First-principles data

Calculations on La2FeO4 (#69) with CHGNet 0.3.0 (machine-learned potential) yield a GH of 41.30 GPa, a Hill-averaged Young's modulus of 112.0 GPa, a Γ-point frequency of the computational cell's topmost phonon branch of 750.1 cm⁻¹, a Poisson's ratio (Voigt–Reuss–Hill average) of 0.356, a polycrystalline longitudinal sound velocity of 5.292 km s⁻¹ and a polycrystalline shear wave velocity of 2.500 km s⁻¹. With r2SCAN, we obtain for AcOH (#166) a GH of 42.07 GPa, a Hill-averaged Young's modulus of 107.2 GPa, a C11 of 153.8 GPa, a C12 of 63.16 GPa and a C13 of 41.63 GPa. Calculations on Zn2MnPN4 (#38) with PBEsol yield a GH of 87.23 GPa, a Hill-averaged Young's modulus of 227.2 GPa, a largest on-site spin moment of 3.189 Bohr magnetons, a Poisson's ratio (Voigt–Reuss–Hill average) of 0.302, a polycrystalline longitudinal sound velocity of 7.563 km s⁻¹ and a polycrystalline shear wave velocity of 4.028 km s⁻¹. With PET-OMat-S (machine-learned potential), we obtain for NiZn2In (#194) a GH of 32.98 GPa, a Hill-averaged Young's modulus of 88.15 GPa, a C11 of 149.4 GPa, a C12 of 110.6 GPa, a C13 of 26.96 GPa and a C33 of 185.1 GPa. With PET-MAD-S 1.6 (machine-learned potential), we obtain for Ga5AlN3P3 (#156) a GH of 64.52 GPa, a Hill-averaged Young's modulus of 163.7 GPa, a C11 of 198.4 GPa, a C12 of 70.81 GPa, a C13 of 66.12 GPa and a C33 of 262.4 GPa. Calculations on Co4CuSe8 (F-43m) with PET-OMat-S (machine-learned potential) yield a GH of 16.92 GPa, a Hill-averaged Young's modulus of 46.12 GPa, a C11 of 75.43 GPa, a C12 of 46.24 GPa, a C44 of 18.68 GPa and a Poisson's ratio (Voigt–Reuss–Hill average) of 0.363. Calculations on ZrTiNi2Si2 (R3m) with SevenNet-0+D3(BJ) (machine-learned potential) yield a GH of 40.17 GPa, a Hill-averaged Young's modulus of 110.6 GPa, a C11 of 201.8 GPa, a C12 of 120.2 GPa, a C13 of 126.3 GPa and a C33 of 195.4 GPa. Calculations on GeS2 (#152) with PET-MAD-S 1.6 (machine-learned potential) yield a GH of 13.44 GPa, a Hill-averaged Young's modulus of 35.29 GPa, a C11 of 39.92 GPa, a C12 of 27.14 GPa, a C13 of 14.43 GPa and a C33 of 103.2 GPa. Measurements on GeS2 (amorphous) find a shear modulus of 8.9 GPa and a Young's modulus of 20 GPa. Calculations on HfSn5N8 (#166) with PET-OMat-S (machine-learned potential) yield a GH of 96.40 GPa, a Hill-averaged Young's modulus of 241.1 GPa, a C11 of 310.7 GPa, a C12 of 98.18 GPa, a C13 of 82.27 GPa and a C33 of 301.8 GPa. With PET-OMat-S+D3(BJ) (machine-learned potential), we obtain for C3Se8 (#2) a GH of 8.36 GPa, a Hill-averaged Young's modulus of 21.53 GPa and a Poisson's ratio (Voigt–Reuss–Hill average) of 0.287. Calculations on hexagonal close-packed Al with EAM (force field) yield a GH of 31.61 GPa, a Hill-averaged Young's modulus of 84.10 GPa, an energy per atom referenced to the Pm-3n structure of 16.65 meV atom⁻¹, a Poisson's ratio (Voigt–Reuss–Hill average) of 0.330, a polycrystalline longitudinal sound velocity of 6.831 km s⁻¹ and a polycrystalline shear wave velocity of 3.440 km s⁻¹. Experimentally, Al (Fm-3m) has a shear modulus of 26 GPa (typical value), a Young's modulus of 70 GPa (thin rod) and a longitudinal speed of sound of 6.32 km/s (at 5 MHz). Experimentally, Al (phase not stated) has a Poisson's ratio of 0.355 (polycrystal, 173.2 K, Hill average of single-crystal elastic constants) and a transverse speed of sound of 3040 m/s (polycrystal, 293 K, isotropic, unbounded solid). With EAM (force field), we obtain for Co2Pd3Pt4 (#12) a GH of 71.58 GPa, a Hill-averaged Young's modulus of 196.9 GPa, a Poisson's ratio (Voigt–Reuss–Hill average) of 0.376, a polycrystalline longitudinal sound velocity of 4.723 km s⁻¹, a polycrystalline shear wave velocity of 2.109 km s⁻¹ and a θD from the mean sound velocity of 294.2 K.